First-principles data

Y3Sc3IrGe2 in Amm2
functional: DFT (r2SCAN)
K_0: 85 GPa

Li2AcPuO6 in R-3
functional: DFT (r2SCAN)
magnetic moment per atom: 0.00 μ_B/atom

Rb4K2BiSb in P-6m2, hexagonal
functional: r²SCAN shifted to the HSE06 gap + spin-orbit coupling
refractive index n (λ → ∞): 2.79
electronic contribution to the dielectric constant: 7.79
refractive index n (λ = 589 nm): 2.61
Δn(λ → ∞): 0.138
birefringence at 589 nm: 0.145
energy at which direct absorption first reaches 1 per micrometre: 0.53 eV

CsPbCoCl5 in C2/c
functional: r²SCAN+U+rVV10
average volume per atom: 32.6 Å³/atom

Mg14NiCrO16 in Pmmm
functional: r²SCAN+U
Ni–O nearest-neighbor distance: 2.05 Å
Mg–O nearest-neighbor distance: 2.06 Å
Cr–O nearest-neighbor distance: 2.08 Å

LiSr3IrO6 in C2/c, monoclinic
functional: hybrid DFT (HSE06)
theoretical E_gap: 1.58 eV

PbCuAsO4 in P-1, triclinic
functional: DFT (r2SCAN)
Pb-site V_zz: -19.3 ×10²¹ V/m²
Pb-site field-gradient asymmetry parameter: 0.50
Cu-site V_zz: -9.22 ×10²¹ V/m²
Cu-site field-gradient asymmetry parameter: 0.24
size of the Cu NMR quadrupolar coupling C_Q: 49.1 MHz
position of the highest-frequency peak in the copper NQR spectrum: 24.8 MHz

La3Ni7Pd2 in R-3m, rhombohedral
functional: DFT (r2SCAN)
interband part of Im ε(ω) at a photon energy of 3 eV: 16
interband part of Im ε(ω) at a photon energy of 5 eV: 7.6

Ba8InAl2 in Immm, orthorhombic
functional: DFT (r2SCAN)
ΔE_f: -0.16 eV/atom

LiTl2VCl5 in Cmc21
functional: r²SCAN+U+rVV10
hole effective mass along a: 2.7 m_0
hole effective mass along c: 4.9 m_0

Ca2GaSbO6 in P21/c
functional: DFT (r2SCAN)
r2SCAN gap without SOC: 3.28 eV

lithium calcium phosphate in P31c, trigonal
functional: DFT (r2SCAN)
effective mass of electrons: 0.61 m_0

C10H20O2 in P21, monoclinic
functional: r²SCAN+rVV10
effective mass of electrons: 2.20 m_0

CoNi2ZnN in P4/mmm, tetragonal
functional: DFT (r2SCAN)
absorption cross section per unit volume of a small sphere in water from 400 to 700 nm: 16 μm²/μm³
absorption cross section per unit volume of a small sphere in water from 700 to 1350 nm: 6.4 μm²/μm³

BaSrGa4O8 in P-31m, trigonal
functional: DFT (r2SCAN)
mean Ba Bader volume: 23.8 Å³
mean Sr Bader volume: 17.5 Å³
mean Ga Bader volume: 8.8 Å³
mean O Bader volume: 15.9 Å³

Sr2YMg9 in R-3m, rhombohedral
functional: DFT (r2SCAN)
Sr 4d partial density of states at the Fermi level per eV per Sr atom: 1.04
Y 4d partial density of states at the Fermi level per eV per Y atom: 1.68